| Formula | Space group | System | Method | Remark | Result |
|---|---|---|---|---|---|
| cobalt digermanide | C2/m, no. 12 | (100) surface plane, 10.8-Å-thick slab | SOGGA | - | average DOS within approximately ±0.2 eV of the Fermi level 0.525 states/eV per atom |
| Zn2Au4YMg | R-3m, no. 166 | (11-20) surface plane, 9.0-Å-thick slab | BEEF-vdW | doubtful: it includes the strain energy of another functional's geometry | surface energy 0.88 J/m2 |